Calculated properties

At the G0W0@PBEsol level, ZrFe$_{3}$ (Pm$\bar{3}$m) shows a G0W0/PBEsol hot-electron lifetime at 2 eV of 3.6 fs, a hot-electron inelastic scattering length at 2 eV by G0W0 starting from PBEsol of 0.9 nm, a hot-electron inelastic scattering length at 5 eV by G0W0 starting from PBEsol of 0.8 nm, a hole lifetime at 2 eV (G0W0 on PBEsol) of 2.2 fs, a hole λ$_{inel}$ (2 eV, G₀W₀ on PBEsol) of 0.4 nm and a ratio of majority-spin to minority-spin electron inelastic mean free paths at 2 eV (G0W0 on PBEsol) of 4.5.
At the r²SCAN+rVV10 level, TaCo5 (Cmmm) shows a volume of 12 Å^3/atom.
According to r²SCAN+U, Ba$_{8}$Mn$_{8}$O$_{21}$ (Pm) (gap: HSE06, wavelength: 589, thickness: 500) has a calculated E$_{P}$ at the smallest direct gap of 0.00 eV.
At the r²SCAN+rVV10 level, a (211)-oriented surface of YMoB$_{4}$ (Pbam) shows a workfunction of 4.1 eV.
At the r2SCAN level, Th$_{2}$NiIr (P2$_{1}$/m) shows a volume of 23 Å^3/atom.
At the B3LYP level, chalcopyrite CuGaS$_{2}$ shows an electronic contribution to the dielectric constant of 6.44, a frequency of the lowest-lying optic mode at the zone centre of 80 cm⁻¹ and a highest phonon frequency at Γ with the non-analytical term correction of 378 cm⁻¹. In experiments on CuGaS2 (I-42d), the electronic permittivity is 6.15 (298 K).
According to r²SCAN+rVV10, without spin-orbit coupling, at 300 K, BaPb$_{3}$Te$_{4}$ (R$\bar{3}$m) has a m*$_{DOS}$,e of 0.33 m_0 and a hole DOS mass of 0.55 m_0.
At the a fit to the RPA's screening (on r²SCAN's bands) level, La3YSe6 (R-3) shows a screening parameter μ of 1.19 Å⁻¹.
At the HSE06 level, MgZrO$_{3}$ (R$\bar{3}$) shows a net spin moment of 0.0 Bohr magnetons per atom.
According to r2SCAN, SmFeAl4 (P21/m) has a density of 4.88 g/cm^3, an E$_{hull}$ (compound itself excluded from the hull) of 93 meV/atom and a total DOS at the Fermi energy of 0.34 per eV per atom.
At the r²SCAN+U level, double perovskite Sr$_{2}$CuWO$_{6}$ shows a formation energy of -2.5 eV/atom.
At the HSE06+D3 level, Sb$_{2}$Se (P$\bar{3}$m1) shows a formation energy of -0.1 eV/atom.